With Boltzmann equation in r²SCAN, we obtain for BiNiO3 [P21/c] (temperature: 300) a r2SCAN BTE mode-averaged phonon linewidth normalized by frequency at room temperature of 3.28 % and a fractional contribution of intermode tunnelling to κph at room temperature from the phonon Boltzmann equation in r2SCAN of 36.84 %.

With r²SCAN, we obtain for Cu2In3Sn [P4/nmm] a heat of formation of 0.0 eV atom⁻¹.

Calculations on Mg3TiNi2 intermetallic [Fd-3m] with r²SCAN, from the Fermi surface yield a mean plasma frequency of 2.65 eV.

With r²SCAN, we obtain for the (105) surface plane of iron cobalt silicide FeCo2Si6 [I4/mmm] a surface energy γ of 1.9 J m-2.

Calculations on Cu3NiO6 [Cmmm] with r²SCAN+DMFT at 600 K, paramagnetic, with an assumed rate for phonons (remark: with mostly assumed scattering) yield a dc resistivity ρ at T = 600 K (DMFT) of 81 μΩ cm and a thermoelectric power calculated within DMFT at 600 K of -3 μV/K.

Calculations on SrMn(CO3)2 [P-31c] with r²SCAN+U yield a calculated minimum direct band gap of 4.29 eV.

With G0W0@r²SCAN, we obtain for Cu2ZnGaAlSe5 [P1] (start: r²SCAN) a minimum direct band gap Eg (G0W0 on r2SCAN) of 1.38 eV and an offset of the smallest direct gap above the band gap in G0W0 starting from r2SCAN of 0.00 eV.

With GGA-PBEsol, we obtain for TaWCr intermetallic [Imma] a modulus of rigidity of 87 GPa and a Young's modulus (Y) of 234 GPa.